RPBE ΔSCF on r2SCAN+rVV10 geometries run on bare C54-phase TiSi2(001), O atom (bonded to Si and Ti of the surface) of reacted Co(CO)3(NO) (split into C3CoO3 (on Si and Ti), N (on Si and Ti) and O (on Si and Ti)), adsorbed at an areal density of 0.64/nm² (remark: not checked against measurements; the thin slab distorts; the surface is metastable, as it has a lower form; other products may be lower) finished: O 1s BE shift (after adding the work function of the surface without adsorbates, reference: O attached to N in Co(CO)3(NO) vapor) = -6.41 eV
RPBE//rev-vdW-DF2 run on IrF6 adsorbed on Si-terminated IrSi(011) (axes b < a < c) precovered with 7.6 I per nm², 1.57 nm² cell (remark: the same calculation in rev-vdW-DF2 missed its lab check on clean surfaces; the layer rearranges into a higher form than its reference, and a lower one may exist) finished: E_ad (negative = bound) = -0.46 eV
r2SCAN+rVV10//rev-vdW-DF2 run on reaction NH* + O* → OH* + N* on Si/Ti-terminated Ti5Si3(0001) (remark: not checked against measurements; run without spin, with rev-vdW-DF2's change with spin added; the program warned about an electronic state; an adsorbed atom has sunk below the surface) finished: ΔE of reaction with adsorbates at infinite separation = -0.33 eV
PBEsol ΔSCF on r2SCAN+rVV10 geometries run on non-crystalline InGaZnO4 carrying 6.9 OH per nm² of surface, surface O atom (bonded to Zn and Ga, and to Sn of the adsorbate; 0.5 Å below the adsorbate-free surface's top heavy atom) beside the adsorbed product of the step O-SnMe(NMe2)2* + H2O → O-SnMe(NMe2)(OH)* + HNMe2 (earlier: SnMe(NMe2)3 binds at O-H and loses NMe2 as HNMe2), adsorbed at an areal density of 0.86/nm² (remark: its lab check passed, but had no case like this; one small patch, and a learned potential made the glass; the surface is metastable, as it has a lower form; the product may have lower forms) finished: E_B(O 1s) (adsorbate-free surface E_vac = 0, calibrated to one experimental line) = 535.08 eV, E_B(O 1s) − E_B(substrate O 1s) = 0.43 eV
HSE06 on r2SCAN geometries run on amorphous In-Ga-O with In:Ga = 1:2, O atom (bonded to 3 Ga; 2.95 Å from the defect) at an O vacancy (charge 0; the missing O was bonded to 1 In and 3 Ga; nearest metals Ga at 1.6 Å, Ga at 1.7 Å, Ga at 2.3 Å, In at 2.7 Å and Ga at 3.2 Å) (remark: such values missed their lab check; a learned potential made the glass) finished: electric quadrupole coupling constant C_Q of the O-17 nucleus = 5.77 MHz
RPBE run on cubic Ni (nickel) (Fm-3m), niobium replacing nickel at the pure edge (1/2)⟨110⟩ dislocation, b = 1/2⟨110⟩, line direction ⟨112⟩, slip plane (111), defect spacing of 8.7 Å along the line finished: distance between Nb and its closest neighboring atom at the core = 2.48 Å, Löwdin charge on Nb at the dislocation core = -0.09 e, Hirshfeld magnetic moment of Nb at the dislocation core = 0.22 Bohr magnetons, distance from the dislocation core center to the most stable site = 2.9 Å, percentage excess in Voronoi volume at its preferred site in the pristine core = 6.3 %
r2SCAN+rVV10 run on bare β-Si3N4(0001), band of the symmetric Si-C stretch of CH3 bonded to Si (one mode per cell) at the reacting site after the step SiMe3(NMe2) → SiMe3* + NMe2*, 1.5 nm² cell (remark: the product may have lower forms) finished: mean length of the bonds involved in the stretch = 1.866 Å, longitudinal Cartesian force constant between the bonded atoms = 14.4 eV/Å², band composition (share of the assigned motion) = 58 %
PBEsol ΔSCF on r2SCAN geometries run on zinc-blende aluminium arsenide (F-43m), Te substitutional on As, charge +1, atom: Al with 3 As at 2.43 Å and 1 Te at 2.69 Å, 2.7 Å from the defect (remark: such values missed their lab check, which had only other elements; one k-point can split like atoms by about 0.3 eV) finished: ΔBE(Al 2p) vs. defect-free bulk = 0.53 eV
r2SCAN+rVV10 run on a shorted capacitor of polar (Pca21) ZrO2 (001) between Mo(110) electrodes, 8 cation planes thick, bcc Mo strained to fit the film, abrupt single-domain model, polarization counted from cubic fluorite, with 1/2 N added for each outermost cation at its top interface, polarized away from the top interface, planes counted from the interface that the polarization points away from (remark: not checked against measurements) finished: mean cation Bader charge q_Bader in cation plane 7 = 2.67 e, mean cation Bader charge q_Bader in cation plane 8 = 2.27 e
LDA run on 2D α-In2Se3-like AlInSe2Te with the bottom-to-top atomic sequence Se-Al-Te-In-Se, polar form = fourfold metal below, reversed form = fourfold metal above, evaluated at the polar form's lattice (remark: not checked against measurements; the polar form is unstable) finished: VB edge position relative to E_vac on the upper side = -4.853 eV, E_C − E_vac,top = -4.336 eV
r2SCAN on HSE06 geometries run on monoclinic gallia, Fe substitutional on Ga adjacent to a C substitutional on O, charge +3, spin 2, on the Ga site with 6 O at a mean 2.00 Å and the O site with 3 Ga at a mean 1.87 Å, about Cs symmetry, nucleus: O with 1 C at 1.29 Å and 1 Ga at 1.96 Å, 2.71 Å from the atom with the most spin, mean of 2 alike finished: spin density integrated over the atom's Voronoi cell = 0.026 electrons
r2SCAN on HSE06 geometries run on zinc-blende gallium monoarsenide (F-43m), As vacancy adjacent to a Zn substitutional on Ga, charge +1, spin 1/2, about Cs symmetry, nucleus: Ga with 3 As at 2.40 to 2.41 Å, 4.24 Å from the atom with the most spin, mean of 2 alike (remark: this charge is never the stable one) finished: spin density integrated over the atom's Voronoi cell = 0.094 electrons
rev-vdW-DF2 run on bare Al(111) substrate, ordered monolayer of the phosphonic acid C18H39O3P (R-PO(OH)2 → RPO3* + H2, R = octadecyl) (remark: this kind of calculation missed its lab check; at one density or more, the molecules pull a cation off the surface, and may etch it) finished: grafting density giving the lowest per-molecule energy (of 3.63, 4.15 and 4.84) = 4.84 molecules/nm²
r2SCAN on HSE06 geometries run on tetragonal HfSiO4 (hafnium(IV) silicate) (I41/amd), Y substitutional on Hf adjacent to a Ti substitutional on Hf, charge 0, spin 1/2, about C1 symmetry, nucleus: Si with 4 O at 1.61 to 1.67 Å, 3.22 Å from the atom with the most spin finished: spin density integrated over the atom's Voronoi cell = -0.004 electrons
PBEsol run on hexagonal Co (cobalt metal) (P63/mmc), decohesion between adjacent (01-12) planes, cut across the 0.97 Å interlayer gap (remark: not checked against measurements) finished: relaxed work of separation W_sep in the 1×1 surface cell (both surfaces combined) = 6.01 J/m^2, unrelaxed work of separation (both surfaces combined) = 6.16 J/m^2, maximum traction under rigid separation = 37.7 GPa, opening displacement at peak traction = 0.6 Å, rigid W_sep per broken bond = 0.55 eV
r2SCAN-D4//ωB97X-D3(BJ) run on gas-phase dissociative electron attachment e⁻ + SbCl3(NHMe2) → SbCl2(NHMe2) + Cl⁻ (remark: not checked against measurements) finished: thermodynamic threshold (T = 0 K) = -0.06 eV
LAK on r2SCAN geometries run on amorphous In-Ga-O with In:Ga = 1:1, metal atom (of those within 4 Å) whose 1s level changes most at an O vacancy (charge +2) (remark: such values missed their lab check, which had only other elements; a learned potential made the glass; some sites aren't minima in HSE06; some sites include a lasting rearrangement of the glass) finished: mean magnitude of the ¹¹⁵In quadrupolar coupling constant C_Q over 27 sites where that atom is In = 240 MHz, min abs(C_Q) for ¹¹⁵In over 27 sites where that atom is In = 96 MHz, ¹¹⁵In nuclear quadrupole coupling constant C_Q (absolute value, maximum over 27 indium sites) = 386 MHz, spread (1 s.d.) in the absolute value of the nuclear quadrupole coupling constant C_Q of ¹¹⁵In among 27 sites where the atom is indium = 69 MHz, ¹¹⁵In C_Q magnitude (mean of the 4 sites with 4 O neighbors) = 282 MHz, ¹¹⁵In C_Q magnitude (mean of the 16 sites with 5 O neighbors) = 227 MHz
optB88-vdW on rev-vdW-DF2 geometries run on α-quartz SiO2(10-10) with 7.6 vicinal silanols per nm², ordered monolayer of the silanetriol C6H8O3Si (O-H* + R-Si(OH)3 → O-Si(OH)2R* + H2O, R = phenyl), grafting density 3.82 molecules/nm², 2 per simulation cell (remark: this kind of calculation missed its lab check; such changes were mostly too negative; the silanes aren't cross-linked) finished: coating-induced vacuum level shift without band bending = -0.70 eV
r2SCAN run on Ar at the Σ13 (320)[001] STGB in fcc Cu, Γ = 1/0.69 atoms/nm² (remark: not checked against measurements) finished: ΔE_seg,FS from substitutional bulk Cu, solute in as-cleaved position, negative if bound = -5.77 eV
HSE06 on r2SCAN geometries run on non-crystalline In–Ga–Zn oxide with [In]:[Ga]:[Zn] = 2:3:1, O atom (bonded to 1 In and 2 Ga at 1.80 to 2.15 Å), sample 3, generated by quenching, no defect introduced (remark: such values missed their lab check; a learned potential made the glass) finished: electric quadrupole coupling constant C_Q of the O-17 nucleus = 4.24 MHz
RPBE on r2SCAN+rVV10 geometries run on isolated Nb atom on substrate-free single-layer h-BN with a 21.8° misorientation tilt boundary of pentagons and heptagons having homonuclear N-N bonds (remark: the same calculation in r2SCAN+rVV10 missed its lab check) finished: E_b at the lowest-energy site, relative to the free atom (positive = bound) = 3.60 eV, relative energy of the deepest site (zero: adatom on pristine sheet) = -3.13 eV
r2SCAN run on cubic InAs (indium monoarsenide) (F-43m), relaxed [100] tensile loading at a fixed hydrostatic pressure of 4 GPa, with the pressurized crystal as the stress and strain reference (remark: past the first instability in r2SCAN) finished: ρv² of the slowest elastic wave at 22.5% elongation = -0.1 GPa, ρv² of the slowest elastic wave at 25% elongation = -1.1 GPa, ρv² of the slowest elastic wave at 27.5% elongation = -1.8 GPa
ωB97M-V/SMD//B3LYP-D4 with no outer waters run on VF4(OH)(H2O)⁻ (aq), octahedral coordination, spin doublet finished: net atomic charge of vanadium from intrinsic atomic orbitals = 1.66 e, IAO atomic charge averaged over the F ligands = -0.60 e, net IAO charge on the coordinated water molecule = 0.12 e, intrinsic atomic orbital (IAO) charge of the hydroxo ligand = -0.39 e, highest IAO charge on any H atom = 0.429 e, V spin population = 0.98
HSE06 run on a Ge dangling bond (backed by two Si and one Ge) near the interface of SiO2 on relaxed Si0.5Ge0.5(001), 0.5 Å into the Si0.5Ge0.5 from interface 2, total charge 0, reaction: Ge-H + HF → Ge-F + H2 (remark: one path at one site in one model; not checked against measurements) finished: ΔE‡ (forward) = 1.55 eV